When SnTiS4 (space group Cm) (-2% biaxial strain in the (100) plane) is calculated with r2SCAN+D3(BJ), the average volume per atom is 20.8 Å^3/atom.
We ran r2SCAN on Ta3VO10 (space group Pm) (-2% uniaxial strain along [100]) and found that its average volume per atom is 13.2 Å^3/atom.
We ran PBE on ordered Sn0.1Si0.9 (space group I-4) and found that its average volume per atom is 21.7 Å^3/atom.
When Ni3Co (space group I4/mmm) (+2% uniaxial strain along [001]) is calculated with EAM (force field), the average volume per atom is 11.0 Å^3/atom.